formula, space group, case, theory, density of states within about 0.2 eV of the Fermi level [states/eV per atom]
NiInSn, I4/mmm, lattice parameters set to NiAuSn values, HSE12s, 0.226
Y2Ni2Te, P-6m2, -, HSEsol+SOC, 0.714